Simulation summary

## copper germanate (P21/c)
a learned potential, on slabs that it relaxed and DFT didn't results
mean surface energy γ of the equilibrium morphology (slabs relaxed by ML force field, not by DFT): 0.92 J/m²
surface area share of the dominant form in the equilibrium morphology (slabs relaxed by ML potential, not DFT): 25 %
equilibrium crystal shape (ECS) flatness (slabs relaxed by ML potential, not DFT): 1.5
Wulff shape elongation (MLIP-relaxed slabs, no DFT relaxation): 1.11
equilibrium morphology sphericity (slabs optimised by ML potential, not by DFT): 0.88

## Ge2SbTe4 (C2/m)
a learned potential, on slabs that it relaxed and DFT didn't results
mean surface energy γ of the equilibrium morphology (slabs relaxed by ML force field, not by DFT): 0.33 J/m²
surface area share of the dominant form in the equilibrium morphology (slabs relaxed by ML potential, not DFT): 28 %
equilibrium crystal shape (ECS) flatness (slabs relaxed by ML potential, not DFT): 1.273
Wulff shape elongation (MLIP-relaxed slabs, no DFT relaxation): 1.06
equilibrium morphology sphericity (slabs optimised by ML potential, not by DFT): 0.92

## ZrGeO4 (I41/a)
a learned potential, on slabs that it relaxed and DFT didn't results
mean surface energy γ of the equilibrium morphology (slabs relaxed by ML force field, not by DFT): 1.67 J/m²
surface area share of the dominant form in the equilibrium morphology (slabs relaxed by ML potential, not DFT): 33 %
equilibrium crystal shape (ECS) flatness (slabs relaxed by ML potential, not DFT): 1.34
Wulff shape elongation (MLIP-relaxed slabs, no DFT relaxation): 1
equilibrium morphology sphericity (slabs optimised by ML potential, not by DFT): 0.95

## Sr3Mn2O7 (I4/mmm), face: (0 0 1)
a learned potential, on slabs that it relaxed and DFT didn't results
mean surface energy γ of the equilibrium morphology (slabs relaxed by ML force field, not by DFT): 1.00 J/m²
surface area share of the dominant form in the equilibrium morphology (slabs relaxed by ML potential, not DFT): 45 %
equilibrium crystal shape (ECS) flatness (slabs relaxed by ML potential, not DFT): 1.48
Wulff shape elongation (MLIP-relaxed slabs, no DFT relaxation): 1
equilibrium morphology sphericity (slabs optimised by ML potential, not by DFT): 0.84
area fraction of {001} facets in the Wulff shape (MLIP-relaxed slabs, no DFT relaxation): 45.4 %

## KPdGa2Ge (C2221), face: (0 1 0)
a learned potential, on slabs that it relaxed and DFT didn't results
mean surface energy γ of the equilibrium morphology (slabs relaxed by ML force field, not by DFT): 0.71 J/m²
surface area share of the dominant form in the equilibrium morphology (slabs relaxed by ML potential, not DFT): 18 %
equilibrium crystal shape (ECS) flatness (slabs relaxed by ML potential, not DFT): 1.097
Wulff shape elongation (MLIP-relaxed slabs, no DFT relaxation): 1
equilibrium morphology sphericity (slabs optimised by ML potential, not by DFT): 0.96
area fraction of {010} facets in the Wulff shape (MLIP-relaxed slabs, no DFT relaxation): 6 %

## Li2HgSiSe4 (Pmn21)
a learned potential, on slabs that it relaxed and DFT didn't results
mean surface energy γ of the equilibrium morphology (slabs relaxed by ML force field, not by DFT): 0.38 J/m²
surface area share of the dominant form in the equilibrium morphology (slabs relaxed by ML potential, not DFT): 46 %
equilibrium crystal shape (ECS) flatness (slabs relaxed by ML potential, not DFT): 1.189
Wulff shape elongation (MLIP-relaxed slabs, no DFT relaxation): 1.55
equilibrium morphology sphericity (slabs optimised by ML potential, not by DFT): 0.85

## La7Mo7O30 (R-3)
a learned potential, on slabs that it relaxed and DFT didn't results
mean surface energy γ of the equilibrium morphology (slabs relaxed by ML force field, not by DFT): 0.75 J/m²
surface area share of the dominant form in the equilibrium morphology (slabs relaxed by ML potential, not DFT): 70 %
equilibrium crystal shape (ECS) flatness (slabs relaxed by ML potential, not DFT): 1
Wulff shape elongation (MLIP-relaxed slabs, no DFT relaxation): 1.88
equilibrium morphology sphericity (slabs optimised by ML potential, not by DFT): 0.86

## ZrTiPd (Amm2)
a learned potential, on slabs that it relaxed and DFT didn't results
mean surface energy γ of the equilibrium morphology (slabs relaxed by ML force field, not by DFT): 2.13 J/m²
surface area share of the dominant form in the equilibrium morphology (slabs relaxed by ML potential, not DFT): 15.8 %
equilibrium crystal shape (ECS) flatness (slabs relaxed by ML potential, not DFT): 1.02
Wulff shape elongation (MLIP-relaxed slabs, no DFT relaxation): 1
equilibrium morphology sphericity (slabs optimised by ML potential, not by DFT): 0.98

## Cs3CoBr5 (I4/mcm)
a learned potential, on slabs that it relaxed and DFT didn't results
mean surface energy γ of the equilibrium morphology (slabs relaxed by ML force field, not by DFT): 0.21 J/m²
surface area share of the dominant form in the equilibrium morphology (slabs relaxed by ML potential, not DFT): 30 %
equilibrium crystal shape (ECS) flatness (slabs relaxed by ML potential, not DFT): 1
Wulff shape elongation (MLIP-relaxed slabs, no DFT relaxation): 1.27
equilibrium morphology sphericity (slabs optimised by ML potential, not by DFT): 0.94

## Sc5Te3 (P63/mcm)
a learned potential, on slabs that it relaxed and DFT didn't results
mean surface energy γ of the equilibrium morphology (slabs relaxed by ML force field, not by DFT): 0.896 J/m²
surface area share of the dominant form in the equilibrium morphology (slabs relaxed by ML potential, not DFT): 34 %
equilibrium crystal shape (ECS) flatness (slabs relaxed by ML potential, not DFT): 1
Wulff shape elongation (MLIP-relaxed slabs, no DFT relaxation): 1.05
equilibrium morphology sphericity (slabs optimised by ML potential, not by DFT): 0.96

## LaRu2Ge2 (I4/mmm), face: (1 0 3)
a learned potential, on slabs that it relaxed and DFT didn't results
mean surface energy γ of the equilibrium morphology (slabs relaxed by ML force field, not by DFT): 1.91 J/m²
surface area share of the dominant form in the equilibrium morphology (slabs relaxed by ML potential, not DFT): 29.7 %
equilibrium crystal shape (ECS) flatness (slabs relaxed by ML potential, not DFT): 1.43
Wulff shape elongation (MLIP-relaxed slabs, no DFT relaxation): 1
equilibrium morphology sphericity (slabs optimised by ML potential, not by DFT): 0.95
area fraction of {103} facets in the Wulff shape (MLIP-relaxed slabs, no DFT relaxation): 30 %

## Sb2AsSe2 (C2/m)
a learned potential, on slabs that it relaxed and DFT didn't results
mean surface energy γ of the equilibrium morphology (slabs relaxed by ML force field, not by DFT): 0.47 J/m²
surface area share of the dominant form in the equilibrium morphology (slabs relaxed by ML potential, not DFT): 39 %
equilibrium crystal shape (ECS) flatness (slabs relaxed by ML potential, not DFT): 1.63
Wulff shape elongation (MLIP-relaxed slabs, no DFT relaxation): 1.05
equilibrium morphology sphericity (slabs optimised by ML potential, not by DFT): 0.89